tetragonal lithium metaborate; r2SCANh, of the electrons alone, at long wavelengths; refractive index anisotropy (Δn): 0.018; index of refraction (n): 1.664